Calculated properties

* Ag4LaBa3 (P4/mmm): MACE-MPA-0 (machine-learned potential) elastic constant C44 11.79 GPa, Poisson's ratio (Hill average) 0.276, longitudinal speed of sound in a polycrystal 2.635 km/s, transverse speed of sound in a polycrystal 1.466 km/s, elastic Debye temperature 151.0 K
* Sr2P(001) slab (Fd-3m), 12.5 Å thick layer: DFT-PBEsol surface energy 0.44 J/m2